Cd2SrCs3Br9 (P-3m1) / r2SCAN+rVV10 / electron density of states mass: 0.30 m_e / effective density of conduction states at 300 K: 4.1e+18 per cm³ / distance to the next conduction band: 2.57 eV / hole mass: 2.1 m_e / hole density of states mass: 7.6 m_e / effective density of valence states at 300 K: 5.2e+20 per cm³